Calculated properties

PET-MAD, by classical dynamics predicts that rock-salt NaF (space group Fm-3m) (element: Na, temperature: 800, vacancies: 2) has an Ea for Na diffusion (2% Na-site vacancies, uMLIP-MD) of 0.67 eV.